Cl substituting for Ir at the Σ5 (310)[001] symmetric tilt grain boundary in IrAl with the CsCl structure, substituting on the most compressed Ir site, one solute atom per 0.85 nm² | r2SCAN meta-GGA (remark: not checked against measurements) | segregation energy relative to a substitutional site in bulk IrAl (negative = favorable segregation): -0.35 eV